Simulation summary

| formula | symmetry | case | method | remark | result |
|---|---|---|---|---|---|
| an extra Co atom in borophosphosilicate glass with three B and two P to 14 Si | - | charge 0, mean over cells' lowest sites | r2SCAN+rVV10 on r2SCAN geometries | not checked against measurements; the glass is a bond-switching model | insertion energy relative to bulk Co 2.15 eV; solution energy referenced to the isolated Co atom -2.74 eV |
| WN | Pm-3m | Ir impurity, chemical potentials bounded by the elemental phases or spontaneous vacancy formation, competing compounds not considered | r2SCAN | not checked against measurements | equilibrium interstitial diffusion activation energy Q in the W-rich limit, measured from its lowest-energy site 5.89 eV; equilibrium interstitial diffusion activation energy Q in the N-rich limit, measured from its lowest-energy site 6.84 eV |
| alpha-cristobalite SiO2 (101) surface carrying 4.9 × 10¹⁴ single silanols/cm² | - | band of the symmetric C-H stretch of CH2 bonded to two C (one mode per cell) at the reacting site before the step O-Ru(EtCp)* + N2H4 → O-Ru(NHNH2)* + EtCpH (earlier: Ru(EtCp)(dmpd) binds at O-H and loses dmpd as Hdmpd; dmpd = 2,4-dimethylpentadienyl), 1.6 nm² surface cell | PBEsol | not checked against measurements; another conformer than in r2SCAN+rVV10; rough, from few k-points | sum of the two in-plane components of the infrared intensity per cell 16 km/mol |
| hydroxylated α-Al2O3(0001) (15.3 bridging OH nm⁻²) | - | reaction O-H* + SiHMe3 → O-SiMe3* + H2 (first ligand exchange), cell area 1.37 nm² | r2SCAN+rVV10 | - | equilibrium length of the product's newly created Si-O bond 1.73 Å |
| amorphous In-Ga oxide (In:Ga = 3:1) | - | Ga atom (bonded to 4 O; 3.38 Å from the defect) at interstitial H (charge -1; as H on metal; nearest metals Ga at 1.6 Å, Ga at 2.9 Å, In at 2.9 Å, In at 3.0 Å and Ga at 3.2 Å) | LAK on r2SCAN geometries | such values missed their lab check; a learned potential made the glass; usually not the lowest form at this charge | NQCC C_Q for Ga-71 24.7 MHz |
| cassiterite (SnO2) | - | Ca incorporated on the Sn sublattice (Ca_Sn), spin magnetic moments of 2 and 3 μB in charge states +2 and +1, respectively, metastable in charge state +2 | HSE06 | may be a broken-symmetry spin state; the spin is unsure; one charge would lose its carrier to a band | mass-weighted structural difference ΔQ = (Σ mi ΔR_i²)^½ between charge states +2 and +1 3.06 amu^½ Å; peak atomic displacement for the +2/+1 charge-state pair 0.15 Å |
| non-crystalline In–Ga–Zn oxide with [In]:[Ga]:[Zn] = 1:4:1 | - | O atom (bonded to 1 In and 2 Ga; 2.53 Å from the defect) at an O vacancy holding two H (charge 0; as two H on metals; the missing O was bonded to 1 In, 1 Ga and 2 Zn; nearest metals Zn at 1.9 Å, Zn at 2.0 Å, In at 2.2 Å, Ga at 2.3 Å and Ga at 3.6 Å) | HSE06 on r2SCAN geometries | such values missed their lab check; a learned potential made the glass; includes a lasting rearrangement of the glass | oxygen-17 quadrupolar coupling C_Q 5.00 MHz |
| clean GaAs(110) slab | - | C atom (in C2H6Al; bonded to 3 H and Al; C-Al 1.97 Å) of the adsorbed product of the step AlMe3 → AlMe2* + Me*, coverage = 0.74/nm2 | PBEsol ΔSCF on r2SCAN+rVV10 geometries | not checked against measurements; the product may have lower forms | C 1s core-level shift with respect to C bound to 3 H and Al in gaseous TMA -1.17 eV |
| planar-constrained hexagonal h-ZnS with 4.17% of the cations replaced by Cd | - | cell and ions relaxed to zero stress, single Zn46Cd2S48 SQS cell | r2SCAN | not checked against measurements | energy relative to the wurtzite-type (B4) structure 340.7 meV per formula unit |
| non-crystalline In–Ga–Zn oxide with [In]:[Ga]:[Zn] = 2:3:1 | - | In atom (with a share of the trapped electrons; neighbours O at 2.12, 2.19, 2.23 and 2.45 Å; nearest metal In at 2.75 Å; 2.91 Å from the defect) at interstitial H (charge -1; as a hydroxyl; nearest metals Ga at 2.5 Å, In at 2.7 Å, Ga at 2.9 Å, In at 2.9 Å and Ga at 3.1 Å) | r2SCAN | a learned potential made the glass; metals trap two of the electrons, and in HSE06 such forms are almost never as stable as charge +1 | s-electron gain inside the atomic sphere vs. the same atom with no defect 0.13 |
| AuAl2 | Fm-3m | vacancy-mediated Ir diffusion, substitutional on the Al site, paired with V_Al | optB86b-vdW on r2SCAN geometries | the same calculation in r2SCAN missed its lab check | activation energy for diffusion with a frozen-in vacancy concentration 0.50 eV |
| cuprite Cu2O | - | N incorporated on the O sublattice complexed with Zn incorporated on the Cu sublattice (N_O–Zn_Cu), charge 0, atom: N with 3 Cu at 1.82 Å and 1 Zn at 1.83 Å, part of the defect | PBEsol ΔSCF on r2SCAN geometries | such values missed their lab check; less sure, as charge may have moved towards the hole | N 1s BE shift referenced to the nitrogen-on-oxygen defect with charge -1 0.86 eV |